tetragonal Li6CrCl8 [#139] was studied in r2SCAN+U, where its magnetic moment equals 0.27 μB/atom.

Within DFT (r2SCAN), Rb3ZnF7 [P4/mbm] is found to have a magnetic moment of 0.18 μB/atom.

Within DFT (r2SCAN), triclinic La3Re2O9 [#2] is found to have a magnetic moment of 0.00 μB/atom.

rhombohedral Na4Ce3YS8 [#166] was studied in DFT (r2SCAN), where its magnetic moment equals 0.19 μB/atom.

Within DFT (r2SCAN), tetragonal Cr8Ir [#139] is found to have a magnetic moment of 0.00 μB/atom.

hexagonal LaCo3Cu2 [#191] was studied in DFT (r2SCAN), where its magnetic moment equals 0.00 μB/atom.

Within r2SCAN+U+rVV10, triclinic Na2Ni(C5O5)2·6H2O [#2] is found to have a magnetic moment of 0.05 μB/atom.

Within r2SCAN+U, orthorhombic CuSeO3·2H2O [#19] is found to have a magnetic moment of 0.00 μB/atom.

Within DFT (r2SCAN), cubic Gd16Ir4In4O [#216] is found to have a magnetic moment of 0.61 μB/atom.

Within r2SCAN+U+rVV10, triclinic CsKCo2Cl8 [#2] is found to have a magnetic moment of 0.00 μB/atom.

hexagonal Hf2MnCo3 [#194] was studied in DFT (r2SCAN), where its magnetic moment equals 0.83 μB/atom.

triclinic C10H10BCl3CuF4N2S2 [#2] was studied in r2SCAN+rVV10, where its magnetic moment equals 0.00 μB/atom.